WRu₅, (101̄0) surface slab, thickness ≈ 8 Å, indexed as {11-20} in the underlying hexagonal cell, Cu substituted for the outermost Ru by r²SCAN → density of states within about 0.2 eV of the Fermi energy 0.889 states/eV per atom